Simulation summary

tetragonal Sc2Bi2TeSe (space group #99), under biaxial strain of -1% in the (100) plane by HSE06 hybrid DFT → density of states N(E) averaged over approximately EF ± 0.2 eV 0.092 states/eV per atom, energy relative to the unstrained structure 1.718 meV/atom, direction-averaged in-plane stress σip (positive for tension) -1.014 GPa
TiAgCo2 (space group P4/mmm) by WC → density of states N(E) averaged over approximately EF ± 0.2 eV 0.697 states/eV per atom, mean Fermi velocity ⟨vF⟩ 2.132 10⁵ m/s, degree of spin polarisation around EF -87.90 %, largest local spin magnetic moment μ_spin 0.696 μB
Mo6NiGa (space group Pm-3) by BEEF-vdW → density of states N(E) averaged over approximately EF ± 0.2 eV 0.761 states/eV per atom
Cr2Os (space group Fd-3m) by HSE06 hybrid DFT → density of states N(E) averaged over approximately EF ± 0.2 eV 0.588 states/eV per atom